DFT results

crystal & case & method & remark & result \\
\hline
neutral Sr atom interacting with a neutral Mo atom in vacuum & lowest electronic state found, head-on collision, by centre-of-mass energy & scalar-relativistic MP2 & not checked against measurements; less sure, as one determinant describes the pair poorly & distance of closest approach (at 1 eV) 2.480 Å; distance of closest approach (at 3 eV) 2.006 Å \\
neutral Nb atom interacting with a neutral Tl atom in vacuum & lowest electronic state found, head-on collision, by centre-of-mass energy & scalar-relativistic r2SCAN & not checked against measurements & distance of closest approach (at 300 eV) 0.986 Å; distance of closest approach (at 1000 eV) 0.740 Å; distance of closest approach (at 3000 eV) 0.538 Å \\
neutral Zr atom interacting with a neutral Rh atom in vacuum & lowest electronic state found, head-on collision, by centre-of-mass energy & scalar-relativistic PBE0 & not checked against measurements & distance of closest approach (at 1000 eV) 0.675 Å; distance of closest approach (at 3000 eV) 0.4779 Å \\
neutral O atom interacting with a neutral Ba atom in vacuum & lowest electronic state found, head-on collision, by centre-of-mass energy & scalar-relativistic r2SCAN & not checked against measurements & distance of closest approach (at 1000 eV) 0.4767 Å; distance of closest approach (at 3000 eV) 0.3117 Å \\
neutral Ni atom interacting with a neutral Pb atom in vacuum & lowest electronic state found, head-on collision, by centre-of-mass energy & scalar-relativistic ωB97M-V & not checked against measurements & distance of closest approach (at 1000 eV) 0.668 Å; distance of closest approach (at 3000 eV) 0.4908 Å \\
neutral H atom interacting with a neutral Sr atom in vacuum & lowest electronic state found, head-on collision, by centre-of-mass energy & scalar-relativistic CCSD(T) & not checked against measurements; less sure, as one determinant describes the pair poorly & distance of closest approach (at 30 eV) 0.775 Å \\
neutral B atom interacting with a neutral P atom in vacuum & lowest electronic state found, head-on collision, by centre-of-mass energy & scalar-relativistic Hartree-Fock & not checked against measurements & distance of closest approach (at 1 eV) 1.399 Å; distance of closest approach (at 3 eV) 1.328 Å; distance of closest approach (at 10 eV) 1.166 Å; distance of closest approach (at 30 eV) 0.951 Å; distance of closest approach (at 100 eV) 0.663 Å; distance of closest approach (at 300 eV) 0.4542 Å \\
neutral Cd atom interacting with a neutral Te atom in vacuum & lowest electronic state found, head-on collision, by centre-of-mass energy & scalar-relativistic LDA & not checked against measurements & distance of closest approach (at 1000 eV) 0.726 Å; distance of closest approach (at 3000 eV) 0.525 Å \\
neutral Cr atom interacting with a neutral Ta atom in vacuum & lowest electronic state found, head-on collision, by centre-of-mass energy & scalar-relativistic PBE0 & not checked against measurements & distance of closest approach (at 300 eV) 0.833 Å; distance of closest approach (at 1000 eV) 0.626 Å; distance of closest approach (at 3000 eV) 0.4519 Å \\
neutral Zr atom interacting with a neutral Lu atom in vacuum & lowest electronic state found, head-on collision, by centre-of-mass energy & scalar-relativistic Hartree-Fock & not checked against measurements & distance of closest approach (at 1000 eV) 0.693 Å; distance of closest approach (at 3000 eV) 0.513 Å \\
neutral Be atom interacting with a neutral La atom in vacuum & lowest electronic state found, head-on collision, by centre-of-mass energy & scalar-relativistic CCSD(T) & not checked against measurements & distance of closest approach (at 3000 eV) 0.2391 Å \\
neutral S atom interacting with a neutral Zr atom in vacuum & lowest electronic state found, head-on collision, by centre-of-mass energy & scalar-relativistic MP2 & not checked against measurements & distance of closest approach (at 1 eV) 1.650 Å; distance of closest approach (at 3 eV) 1.604 Å; distance of closest approach (at 10 eV) 1.488 Å; distance of closest approach (at 30 eV) 1.302 Å; distance of closest approach (at 300 eV) 0.782 Å; distance of closest approach (at 1000 eV) 0.533 Å \\
neutral Xe atom interacting with a neutral Ir atom in vacuum & lowest electronic state found, head-on collision, by centre-of-mass energy & scalar-relativistic CCSD(T) & not checked against measurements & distance of closest approach (at 300 eV) 1.029 Å; distance of closest approach (at 1000 eV) 0.769 Å; distance of closest approach (at 3000 eV) 0.566 Å \\
an isolated pair of neutral O and I atoms & lowest electronic state found, head-on collision, by centre-of-mass energy & scalar-relativistic Hartree-Fock & not checked against measurements & distance of closest approach (at 1 eV) 1.660 Å; distance of closest approach (at 3 eV) 1.535 Å; distance of closest approach (at 10 eV) 1.358 Å; distance of closest approach (at 30 eV) 1.172 Å; distance of closest approach (at 100 eV) 0.940 Å; distance of closest approach (at 300 eV) 0.698 Å \\
neutral Rh atom interacting with a neutral I atom in vacuum & lowest electronic state found, head-on collision, by centre-of-mass energy & scalar-relativistic Hartree-Fock & not checked against measurements & distance of closest approach (at 1 eV) 2.075 Å; distance of closest approach (at 3 eV) 1.982 Å; distance of closest approach (at 10 eV) 1.765 Å; distance of closest approach (at 30 eV) 1.517 Å; distance of closest approach (at 100 eV) 1.237 Å; distance of closest approach (at 300 eV) 0.981 Å \\
an isolated pair of neutral In and Ba atoms & lowest electronic state found, head-on collision, by centre-of-mass energy & scalar-relativistic CCSD(T) & not checked against measurements & distance of closest approach (at 1000 eV) 0.741 Å; distance of closest approach (at 3000 eV) 0.533 Å \\
neutral Br atom interacting with a neutral Tc atom in vacuum & lowest electronic state found, head-on collision, by centre-of-mass energy & scalar-relativistic Hartree-Fock & not checked against measurements & distance of closest approach (at 1000 eV) 0.637 Å; distance of closest approach (at 3000 eV) 0.4593 Å \\
an isolated pair of neutral O and Na atoms & lowest electronic state found, head-on collision, by centre-of-mass energy & scalar-relativistic PBE0 & not checked against measurements & distance of closest approach (at 1 eV) 1.424 Å; distance of closest approach (at 3 eV) 1.340 Å; distance of closest approach (at 10 eV) 1.170 Å; distance of closest approach (at 30 eV) 0.905 Å; distance of closest approach (at 100 eV) 0.648 Å; distance of closest approach (at 300 eV) 0.4647 Å \\
neutral Zr atom interacting with a neutral La atom in vacuum & lowest electronic state found, head-on collision, by centre-of-mass energy & scalar-relativistic CCSD(T) & not checked against measurements & distance of closest approach (at 1000 eV) 0.708 Å; distance of closest approach (at 3000 eV) 0.508 Å \\
neutral Al atom interacting with a neutral Cd atom in vacuum & lowest electronic state found, head-on collision, by centre-of-mass energy & scalar-relativistic MP2 & not checked against measurements & distance of closest approach (at 1000 eV) 0.528 Å; distance of closest approach (at 3000 eV) 0.3575 Å \\
an isolated pair of neutral Cl and K atoms & lowest electronic state found, head-on collision, by centre-of-mass energy & scalar-relativistic r2SCAN & not checked against measurements & distance of closest approach (at 1 eV) 1.843 Å; distance of closest approach (at 3 eV) 1.759 Å; distance of closest approach (at 10 eV) 1.566 Å; distance of closest approach (at 30 eV) 1.277 Å; distance of closest approach (at 100 eV) 0.967 Å; distance of closest approach (at 300 eV) 0.709 Å \\
neutral Na atom interacting with a neutral Hf atom in vacuum & lowest electronic state found, head-on collision, by centre-of-mass energy & scalar-relativistic Hartree-Fock & not checked against measurements; lacks spin-orbit coupling, which matters here & distance of closest approach (at 1 eV) 2.526 Å; distance of closest approach (at 3 eV) 2.046 Å; distance of closest approach (at 10 eV) 1.618 Å; distance of closest approach (at 30 eV) 1.304 Å; distance of closest approach (at 100 eV) 0.986 Å \\
neutral Lu atom interacting with a neutral Tl atom in vacuum & lowest electronic state found, head-on collision, by centre-of-mass energy & scalar-relativistic r2SCAN & not checked against measurements & distance of closest approach (at 300 eV) 1.013 Å; distance of closest approach (at 1000 eV) 0.773 Å; distance of closest approach (at 3000 eV) 0.585 Å \\
neutral Ne atom interacting with a neutral Cs atom in vacuum & lowest electronic state found, head-on collision, by centre-of-mass energy & scalar-relativistic ωB97M-V & not checked against measurements & distance of closest approach (at 1000 eV) 0.510 Å \\
neutral P atom interacting with a neutral Cu atom in vacuum & lowest electronic state found, head-on collision, by centre-of-mass energy & scalar-relativistic CCSD(T) & not checked against measurements & distance of closest approach (at 1 eV) 1.622 Å; distance of closest approach (at 3 eV) 1.531 Å; distance of closest approach (at 10 eV) 1.354 Å; distance of closest approach (at 30 eV) 1.134 Å; distance of closest approach (at 100 eV) 0.884 Å; distance of closest approach (at 300 eV) 0.685 Å \\
neutral Nb atom interacting with a neutral Hf atom in vacuum & lowest electronic state found, head-on collision, by centre-of-mass energy & scalar-relativistic Hartree-Fock & not checked against measurements; lacks spin-orbit coupling, which matters here & distance of closest approach (at 3 eV) 1.937 Å; distance of closest approach (at 10 eV) 1.664 Å; distance of closest approach (at 30 eV) 1.433 Å; distance of closest approach (at 100 eV) 1.168 Å \\
neutral Mn atom interacting with a neutral Ir atom in vacuum & lowest electronic state found, head-on collision, by centre-of-mass energy & scalar-relativistic r2SCAN & not checked against measurements; lacks spin-orbit coupling, which matters here & distance of closest approach (at 1 eV) 1.683 Å; distance of closest approach (at 3 eV) 1.609 Å; distance of closest approach (at 10 eV) 1.462 Å; distance of closest approach (at 30 eV) 1.281 Å; distance of closest approach (at 100 eV) 1.060 Å \\
neutral F atom interacting with a neutral Br atom in vacuum & lowest electronic state found, head-on collision, by centre-of-mass energy & scalar-relativistic r2SCAN & not checked against measurements & distance of closest approach (at 1000 eV) 0.4297 Å; distance of closest approach (at 3000 eV) 0.2806 Å \\
an isolated pair of neutral N and Ba atoms & lowest electronic state found, head-on collision, by centre-of-mass energy & scalar-relativistic MP2 & not checked against measurements; less sure, as one determinant describes the pair poorly & distance of closest approach (at 3000 eV) 0.2964 Å \\
neutral Be atom interacting with a neutral Ta atom in vacuum & lowest electronic state found, head-on collision, by centre-of-mass energy & scalar-relativistic r2SCAN & not checked against measurements; lacks spin-orbit coupling, which matters here & distance of closest approach (at 1 eV) 1.744 Å; distance of closest approach (at 3 eV) 1.571 Å; distance of closest approach (at 10 eV) 1.289 Å; distance of closest approach (at 30 eV) 1.037 Å; distance of closest approach (at 100 eV) 0.790 Å \\
neutral K atom interacting with a neutral Pd atom in vacuum & lowest electronic state found, head-on collision, by centre-of-mass energy & scalar-relativistic ωB97M-V & not checked against measurements & distance of closest approach (at 1000 eV) 0.580 Å; distance of closest approach (at 3000 eV) 0.3954 Å \\
neutral C atom interacting with a neutral Si atom in vacuum & lowest electronic state found, head-on collision, by centre-of-mass energy & scalar-relativistic LDA & not checked against measurements & distance of closest approach (at 1000 eV) 0.2878 Å; distance of closest approach (at 3000 eV) 0.1601 Å \\